single Cl adatom on a free-standing 2H MoS2 monolayer with 2% in-plane biaxial compression by hybrid DFT (HSE06) (remark: such values missed their lab check) => transition level ε(+1/0) measured from the VBM 0.42 eV, transition level ε(+1/0) measured down from the CBM 2.08 eV, defect level ε(+1/0) with respect to the vacuum level -5.86 eV, transition level ε(0/−1) measured from the VBM 1.41 eV, transition level ε(0/−1) measured down from the CBM 1.09 eV, defect level ε(0/-1) with respect to the vacuum level -4.87 eV
4H-SiC (space group P63mc), Ga on Si's site next to vanadium (V, which isn't a vacancy) on Si's site, on the hexagonal site of Si and the quasi-cubic site of Si, net spin 0 μB at charge 0 and 1 μB at charge -1 by DFT (r2SCAN) (remark: this method missed its lab check) => transition level ε(0/−1) measured from the VBM 1.45 eV, transition level ε(0/−1) measured down from the CBM 1.15 eV
ordered In0.25Al0.75P (space group No. 215), Ti at the In position (Ti_In), atomically ordered alloy by DD-RSH-CAM (remark: less sure for a partly filled d or f shell; this method missed its lab check) => transition level ε(+1/0) measured from the VBM 0.78 eV, transition level ε(+1/0) measured down from the CBM 1.77 eV, transition level ε(0/−1) measured from the VBM 1.98 eV, transition level ε(0/−1) measured down from the CBM 0.57 eV
ordered Ga0.75Al0.25P (space group No. 215), Pb at the Ga position (Pb_Ga), atomically ordered alloy by G0W0@r²SCAN + r²SCAN relaxation energies (remark: spin-orbit coupling matters here, and is left out; not converged with the cell's size; not checked against measurements) => transition level ε(+1/0) measured from the VBM 1.76 eV, transition level ε(0/−1) measured from the VBM 2.17 eV
galena (PbS), Sb at the S position (Sb_S) by r²SCAN+rVV10 with HSE06 band edges + a hydrogenic model with r²SCAN's band mass (remark: spin-orbit coupling matters here, and is left out; this method missed its lab check) => transition level ε(0/−1) measured from the VBM 0.00 eV, transition level ε(0/−1) measured down from the CBM 0.80 eV
monoclinic HfO2, Cu–Sc complex (Cu_i–Sc_Hf), N↑ − N↓ equivalent to 0 μB at q = 0 and 1 μB at q = -1, higher-lying local minimum at q = 0 by DFT (r2SCAN) (remark: one charge is never the lowest (negative U); this method missed its lab check) => transition level ε(0/−1) measured from the VBM 4.30 eV, transition level ε(0/−1) measured down from the CBM 0.28 eV
zinc-blende ZnSe (space group No. 216), Ag at the Zn position (Ag_Zn), overall spin moment 1 μB when the defect charge is 0, 0 μB when it is -1 by DD-r²SCAN => transition level ε(0/−1) measured from the VBM 0.54 eV, transition level ε(0/−1) measured down from the CBM 2.27 eV; vs expt.: ZnSe (F-43m): defect level above the valence band 430 meV (for Ag, acceptor)
MgAl2O4 spinel (space group No. 227), Pd at the Al position (Pd_Al) by G0W0@r²SCAN + r²SCAN relaxation energies (remark: less sure for a partly filled d or f shell; an unsure finite-size correction; the host's gap may be too narrow; not converged with the cell's size; not checked against measurements) => transition level ε(−2/−3) measured from the VBM 7.33 eV
wurtzite GaN (space group No. 186), vacancy–Mn complex (Va_Ga–Mn_Ga), lowest-energy structure taken separately for each charge by hybrid DFT (HSE06) (remark: the spin is unsure; not checked against measurements) => transition level ε(+1/0) measured from the VBM 0.99 eV, d(ET − EV)/dp, +1/0 level 10 meV/GPa, d(EC − ET)/dp, +1/0 level 28 meV/GPa
hexagonal La2O3 (space group P-3m1), F on O's site next to Y on La's site, in its lowest form at each charge by DFT (r2SCAN) (remark: one charge would lose its carrier to a band; not checked against measurements) => transition level ε(+1/−1) measured from the VBM 4.28 eV, d(ET − EV)/dp, +1/-1 level 28 meV/GPa, d(EC − ET)/dp, +1/-1 level -26 meV/GPa
α-quartz SiO2, H–vacancy complex (H_i–Va_Si), N↑ − N↓ equivalent to 1 μB at q = 0 and 0 μB at q = -1, higher-lying local minimum at q = -1 by DFT (r2SCAN) (remark: this method missed its lab check) => transition level ε(0/−1) measured from the VBM 3.12 eV, transition level ε(0/−1) measured down from the CBM 3.48 eV
zinc-blende CdTe (space group F-43m), Au on Cd's site, net spin 1 μB at charge 0 and 0 μB at charge -1 by HISS (remark: this method missed its lab check) => transition level ε(0/−1) measured from the VBM 0.40 eV, transition level ε(0/−1) measured down from the CBM 1.45 eV; vs expt.: CdTe (F-43m): defect level above the valence band 0.263 eV (for Au, acceptor, Cd site, photoluminescence), defect level above the valence band 263 meV (for Au, acceptor, substitutional on Cd site, photoluminescence)
anatase TiO2 (space group No. 141), Zn at the Ti position (Zn_Ti), overall spin moment 2 μB when the defect charge is +2, 1 μB when it is +1 by HISS (remark: the same atoms are lower as another defect; the host itself traps this carrier about as well; this method missed its lab check) => transition level ε(+2/+1) measured from the VBM 1.13 eV, transition level ε(+2/+1) measured down from the CBM 3.33 eV
ordered In0.5Al0.5P (space group No. 115), Ar interstitial defect (Ar_i) by hybrid DFT (HSE06) (remark: the carriers may be the host's own; a lower state may be missing; this method missed its lab check) => transition level ε(+2/0) measured from the VBM 0.55 eV, transition level ε(+2/0) measured down from the CBM 1.72 eV
rutile GeO2 (space group No. 136), Hg at the Ge position (Hg_Ge), overall spin moment 2 μB when the defect charge is 0, 1 μB when it is -1 by HISS (remark: this method missed its lab check) => transition level ε(0/−1) measured from the VBM 2.12 eV, transition level ε(0/−1) measured down from the CBM 2.92 eV
Ti on Mo's site beside a vacancy of Te in free-standing monolayer 2H-MoTe2 by r²SCAN+rVV10 + spin-orbit coupling (remark: such values missed their lab check) => transition level ε(+2/+1) measured from the VBM -0.64 eV, transition level ε(+2/+1) measured down from the CBM 1.68 eV, defect level ε(+2/+1) with respect to the vacuum level -5.59 eV, transition level ε(+1/0) measured from the VBM 0.01 eV, transition level ε(+1/0) measured down from the CBM 1.02 eV
diamond (C), Sn–Al complex (Sn_C–Al_C), lowest-energy structure taken separately for each charge by hybrid DFT (HSE06) => transition level ε(+1/0) measured from the VBM 3.32 eV, d(ET − EV)/dp, +1/0 level 10 meV/GPa, d(EC − ET)/dp, +1/0 level -5 meV/GPa
monoclinic ZrO2, Sc at the Zr position (Sc_Zr) by r²SCAN with HSE06 band edges (remark: less sure for a partly filled d or f shell; the host's gap may be too narrow; this method missed its lab check) => transition level ε(+1/−1) measured from the VBM 0.88 eV, transition level ε(+1/−1) measured down from the CBM 4.33 eV
ZB GaAs, Ru at the Ga position (Ru_Ga), lowest-energy structure taken separately for each charge by hybrid DFT (HSE06) => transition level ε(+1/0) measured from the VBM 0.67 eV, d(ET − EV)/dp, +1/0 level -4 meV/GPa, d(EC − ET)/dp, +1/0 level 121 meV/GPa
rhombohedral Bi2Se3 (space group No. 166), F at the Se position (F_Se), 6c site, 3-fold coordinated by bismuth, average site–Bi distance 2.85 Å by DD-RSH-CAM + a hydrogenic model with r²SCAN's band mass (remark: spin-orbit coupling matters here, and is left out; this method missed its lab check) => transition level ε(+1/0) measured from the VBM 0.75 eV, transition level ε(+1/0) measured down from the CBM 0.00 eV
C1 N4 Si2 (space group No. 41), Re at the C position (Re_C) by r²SCAN with HSE06 band edges (remark: spin-orbit coupling matters here, and is left out; less sure for a partly filled d or f shell; an unsure finite-size correction; the carriers may be the host's own; a charge may not be stable; the host's gap may be too narrow) => transition level ε(+3/+2) measured from the VBM 0.40 eV, transition level ε(+3/+2) measured down from the CBM 5.37 eV, transition level ε(−2/−3) measured from the VBM 4.78 eV, transition level ε(−2/−3) measured down from the CBM 1.00 eV
1T-HfS2 (space group No. 164), vanadium at the Hf position by r²SCAN+rVV10 with HSE06 band edges (remark: less sure for a partly filled d or f shell; a lower state may be missing; this method missed its lab check) => transition level ε(−1/−2) measured from the VBM 1.50 eV, transition level ε(−1/−2) measured down from the CBM 0.35 eV
wurtzite AlN, vacancy–Zn complex (Va_Al–Zn_Al), overall spin moment 3 μB when the defect charge is -1, 2 μB when it is -2 by DD-r²SCAN (remark: the spin is unsure; the pair isn't bound at some charges) => transition level ε(−1/−2) measured from the VBM 2.82 eV, transition level ε(−1/−2) measured down from the CBM 3.83 eV
rutile SnO2, vacant O site (Va_O), overall spin moment 0 μB when the defect charge is +2, 1 μB when it is +1 by DD-r²SCAN => transition level ε(+2/+1) measured from the VBM 3.00 eV, transition level ε(+2/+1) measured down from the CBM 0.99 eV
ordered Ga0.25Al0.75P (space group No. 215), Zn at the Ga position (Zn_Ga), atomically ordered alloy by HSE06 + a hydrogenic model with r²SCAN's band mass (remark: not converged with the cell's size; not checked against measurements) => transition level ε(0/−1) measured from the VBM 0.12 eV, transition level ε(0/−1) measured down from the CBM 2.19 eV
O4 Sn1 Zn2 (space group No. 91), B at the O position (B_O), site 8d, coordination Zn ×2, Sn ×2, d_avg = 2.11 Å by r²SCAN with HSE06 band edges (remark: a lower state may be missing; an unsure finite-size correction; the host's gap may be too narrow; the carriers probably lie mostly on the host's atoms) => transition level ε(+5/+3) measured from the VBM 1.41 eV, transition level ε(+5/+3) measured down from the CBM 1.86 eV
free-standing 2H-WS2 monolayer with Cd at the W site by rev-vdW-DF2 (remark: such values missed their lab check) => transition level ε(+1/0) measured from the VBM 0.09 eV, transition level ε(+1/0) measured down from the CBM 1.78 eV, defect level ε(+1/0) with respect to the vacuum level -5.84 eV, transition level ε(0/−1) measured from the VBM 1.09 eV, transition level ε(0/−1) measured down from the CBM 0.77 eV, defect level ε(0/-1) with respect to the vacuum level -4.84 eV
single interstitial Ti atom in a-Si4O5N2, averaged over the lowest-energy site in each cell by PBEsol on r²SCAN geometries (remark: not checked against measurements; a learned potential made the glass; charge or spin leaves the guest in some cells; an electronic state is unsure) => transition level ε(+3/+2) measured from the VBM 0.19 eV, transition level ε(+2/+1) measured from the VBM 0.87 eV
ordered Hf0.5Zr0.5O2 (space group No. 7), interstitial O (O_i), overall spin moment 1 μB when the defect charge is -1, 0 μB when it is -2 by HISS (remark: one charge is never the lowest (negative U); this method missed its lab check) => transition level ε(−1/−2) measured from the VBM 2.23 eV, transition level ε(−1/−2) measured down from the CBM 4.26 eV
c-Si, Zn–Pt complex (Zn_Si–Pt_Si), lowest-energy structure taken separately for each charge by hybrid DFT (HSE06) => transition level ε(0/−1) measured from the VBM 0.95 eV, d(ET − EV)/dp, 0/-1 level 17 meV/GPa, d(EC − ET)/dp, 0/-1 level -34 meV/GPa
diamond-cubic Ge (space group Fd-3m), Tc on Ge's site, in its lowest form at each charge by hybrid DFT (HSE06) => transition level ε(0/−1) measured from the VBM 0.11 eV, d(ET − EV)/dp, 0/-1 level -5 meV/GPa, d(EC − ET)/dp, 0/-1 level 55 meV/GPa
B4C (space group Cm), interstitial Pd by hybrid DFT (HSE06) (remark: a lower state may be missing; less sure for a partly filled d or f shell; a charge may not be stable; the host's gap may be too narrow; this method missed its lab check) => transition level ε(+2/+1) measured from the VBM 0.16 eV, transition level ε(+2/+1) measured down from the CBM 3.65 eV